[rev-vdW-DF2] titanium occupying one molybdenum site in a single layer of 2H-MoS2 in vacuum with both in-plane lattice constants reduced by 2%: favored charge state with the Fermi energy at the gap centre = -1 e
[DFT-HSE06] As adsorbed on free-standing single-layer 2H-WSe2 (remark: a charge is only barely stable): favored charge state with the Fermi energy at the gap centre = 0.00 e, highest stable charge state = 1 e, stable charge state, min. = -1 e
[rev-vdW-DF2] substitutional As on the Ga site in freestanding GaS monolayer: favored charge state with the Fermi energy at the gap centre = 0.00 e